DFT results

Calculations on RbTaCl6 (C2/c) with hybrid DFT (HSE06) yield a calculated energy gap of 3.95 eV.
Calculations on Ga₂MgLiBr₅ (No. 36) with hybrid DFT (HSE06) yield a calculated energy gap of 2.89 eV.
With DFT (r2SCAN), we obtain for Co₄Ti₂HfAs₄ (No. 6) a calculated energy gap of 0.00 eV.
With hybrid DFT (HSE06), we obtain for chalcopyrite In₀.₅Ga₀.₅P (No. 122) a calculated energy gap of 1.97 eV. As measured, In0.5Ga0.5P (phase not stated) has a band gap of 1.86 eV (lattice-matched to GaAs; varies with ordering).